Simulation summary

rhombohedral ordered Mg₀.₇₅Zn₀.₂₅O (R-3m, No. 166); PET-MAD-S 1.6+D3(BJ) (machine-learned potential); mean κ_lat (T = 300 K) 13.93 W/(m·K); 300 K lattice thermal conductivity (LTC) transverse to the c axis 16.87 W/(m·K); lattice thermal conductivity κL along c at room temperature 8.056 W/(m·K); average κL at room temperature (isotopically pure) 14.67 W/(m·K)
tetragonal TaRh₂Zn (I4/mmm, No. 139); r2SCAN+D3(BJ)+SOC; ΔHf -0.66 eV atom⁻¹
tetragonal CoPt₈ (I4/mmm, No. 139); optB86b-vdW; magnetic moment 0.43 Bohr magnetons per atom
orthorhombic Ta₂MoCu₆Al₃ (Cmmm, No. 65); rev-vdW-DF2; calculated VBM–CBM gap 0.00 eV